Computed values

Compound & Space group & System & Theory & Surface energy γ [J/m2] \\
\hline
tetragonal MoCuAl₄(101) slab & P4/mmm & 10.1 Å film & DFT (r2SCAN) & 1.42 \\